Calculated properties

We ran hybrid DFT (HSE06) on MoPt2Se2S3Te in P1, #1 (remark: doubtful: it includes the strain energy of another functional's geometry) and found that its E_mix (ref. MoPt2Se5Te and MoPt2S5Te, both Cm) is -0.781 meV atom⁻¹.